Simulation summary

| crystal | space group | case | functional | remark | result | lab value |
|---|---|---|---|---|---|---|
| In2SSe2 | - | selenium-site tellurium (site 1 of 2) in a sheet, 1 in every 8 substituted | TASK | - | theoretical maximum gap around the Fermi energy 2.134 eV; theoretical highest occupied to lowest unoccupied eigenvalue gap 2.134 eV | - |
| SnPt2 | I4/mmm | (100) facet, film thickness 5.9 Å | HSEsol | doubtful: it includes the strain energy of another functional's geometry | surface energy 1.58 J/m2 | - |
| Au3Sr7 | P6_3mc | neutral strontium vacancy (site 2 of 3), supercell of 40 atoms | r2SCAN meta-GGA | - | mean density of states in a window of roughly ±0.4 eV centred on EF 0.760 states/eV per atom | - |
| ZrRb2Br6 | Fm-3m | (111) facet, film thickness 12.3 Å | r2SCAN meta-GGA | - | EA 3.45 eV | - |
| As2Se3 | C2/m | arsenic-site gallium (3-fold site), 1 in every 12 substituted | r2SCAN+rVV10 | - | theoretical maximum gap around the Fermi energy 0.836 eV; theoretical highest occupied to lowest unoccupied eigenvalue gap 0.836 eV | undoped As2Se3 (amorphous): optical gap 1.8 eV (300 K, optical absorption) |
| SnAg2Se3 | - | (010) thin film, film thickness ~13 Å, {110}-oriented with respect to the parent cubic axes, Te in place of the outermost Se | DFT (PBEsol) | - | mean density of states in a window of roughly ±0.2 eV centred on EF 0.192 states/eV per atom | - |
| Ag2SrGeS4 | Pmn2_1 | - | DFT (PBEsol) | without LO-TO splitting | highest Γ-point phonon frequency 401 cm^-1 | - |
| MoW2Ta | Imm2 | neutral tungsten on the molybdenum site, 36-atom supercell, referenced to the pure elements | r2SCAN meta-GGA | - | defect formation enthalpy ΔHf 0.04 eV | - |
| half-Heusler CoTiAs | F-43m | - | HSE06 hybrid DFT | - | a-axis length 5.527 Å; density 7.149 g/cm3; mean NN distance 2.393 Å; avg. distance from Co to its 8 NNs 2.393 Å | - |
| InLiSe2 | R-3m | (10-10) facet, film thickness 7.9 Å | r2SCAN meta-GGA | doubtful: it includes the strain energy of another functional's geometry | surface energy 0.83 J/m2 | - |
| PtSbTe | P2_13 | - | PET-OMAD-S (machine-learned potential) | - | atomic volume 23.4 Å^3/atom | - |
| trigonal InNa3Cl6 | - | (0001) facet, film thickness 6.2 Å | DFT-LDA | - | ionization potential (IP) 6.95 eV | - |
| Y2Co4GaGe3 | C222 | Sn substituting for Ge (4-fold site), 1 in 9 | DFT (PBEsol) | - | mean density of states in a window of roughly ±0.4 eV centred on EF 0.785 states/eV per atom | - |
| TiCo2P2 | P-3m1 | Fe substituting for Co, 8.33% Fe | DFT (PBEsol) | - | mean density of states in a window of roughly ±0.4 eV centred on EF 0.744 states/eV per atom | - |
| ordered Cd0.4Zn0.6Se | I-4m2 | (100) facet, film thickness 8.2 Å | HSE06 hybrid DFT | - | theoretical smallest valence-to-conduction band gap at the same k-point 2.441 eV | - |
| Sn2GeTe3Se | Cm | - | DFT (PBEsol) | - | density 6.278 g/cm3; mean NN distance 2.828 Å; a-axis length 15.48 Å; unit cell dimension b 4.060 Å; length of lattice vector c 7.161 Å; lattice parameter β (conventional cell) 114.9 degrees | - |
| IrMnHf2 | Fm-3m | neutral manganese vacancy, supercell of 32 atoms | HSE06 hybrid DFT | - | mean density of states in a window of roughly ±0.4 eV centred on EF 0.170 states/eV per atom | - |
| Ag2Ca | Imma | - | TASK | - | mean density of states in a window of roughly ±0.4 eV centred on EF 0.357 states/eV per atom | - |
| Rh3IrBa4Sb4F4 | I-42m | - | PET-MAD-S 1.6 (machine-learned potential) | - | bulk modulus B 54 GPa | - |
| ordered MoS0.6Se1.4 | Cm | - | DFT-LDA | - | direction-averaged hole mass mh (harmonic mean) 0.849 m₀ | - |
| CdZn4Se4Te | Cm | neutral Li interstitial, 30-atom cell, from the pure elements | r2SCAN+D3(BJ) | - | defect formation enthalpy ΔHf 0.18 eV | - |
| SnVO2 | R-3m | (11-20) facet, film thickness 4.6 Å | CHGNet 0.3.0 (machine-learned potential) | - | surface energy 0.72 J/m2 | - |
| Ca3Sr3As4P2 | P-62m | neutral arsenic on the phosphorus site, supercell of 36 atoms | DFT (PBEsol) | - | theoretical highest occupied to lowest unoccupied eigenvalue gap 0.059 eV | - |
| SrCu2SiS4 | I-42m | - | HSE06 hybrid DFT | - | theoretical bandgap energy 2.62 eV | SrCu2SiS4 (trigonal): band gap 3.4 eV |
| TlRuF6 | R-3m | - | HSE06 hybrid DFT | - | largest single-site spin moment (m_max) 1.895 Bohr magnetons | - |
| Ag4SiO4 | P4_2/n | - | r2SCANh | - | theoretical maximum gap around the Fermi energy 1.672 eV; theoretical highest occupied to lowest unoccupied eigenvalue gap 1.672 eV | - |
| In3N2P | Cmc2_1 | indium-site magnesium (site 3 of 3), 1 in every 12 substituted | r2SCAN meta-GGA | - | mean density of states in a window of roughly ±0.4 eV centred on EF 0.102 states/eV per atom | - |
| PuCs2O2Cl4 | C2/m | (001) facet, film thickness 17.7 Å | DFT (PBEsol) | - | net spin moment 0.22 μB/atom | - |
| Al3Ti4 | P6_3/m | - | PET-MAD-S 1.6 (machine-learned potential) | - | c44 60.30 GPa; Poisson's ratio (Voigt–Reuss–Hill average) 0.244; longitudinal wave speed cL in a polycrystal 6.744 km/s; transverse elastic wave velocity in the polycrystal 3.924 km/s; Debye temperature ΘD from the average sound velocity 510.4 K | - |
| Sr2HFCl2 | P-4m2 | chlorine-site iodine, 1 in every 16 substituted | HSE06 hybrid DFT | - | theoretical maximum gap around the Fermi energy 5.440 eV; theoretical highest occupied to lowest unoccupied eigenvalue gap 5.440 eV | - |
| InHf6N | R-3 | nitrogen-site arsenic, 1 in every 4 substituted | r2SCAN+SOC | - | mean density of states in a window of roughly ±0.4 eV centred on EF 0.780 states/eV per atom | - |
| CdCs2GeSO3 | P1 | - | MACE-MPA-0 (machine-learned potential) | - | transverse elastic wave velocity in the polycrystal 1.676 km/s; Debye temperature ΘD from the average sound velocity 195.1 K | - |